Computed values

DFT-r2SCAN run on Ca7LiTe8F48(0 0 1) surface (I4mm) (remark: may be polar) finished: surface energy = 0.30 J/m2
DFT-r2SCAN run on TiHf2O6(1 3 1) surface (P2_1/c) finished: surface energy = 1.31 J/m2
DFT-r2SCAN run on Cu3POSe3(0 1 0) surface (Cm) finished: surface energy = 0.42 J/m2
DFT-PBEsol run on Pr2Ru3Ge5 (P4/mnc) finished: energy of formation = -0.67 eV/atom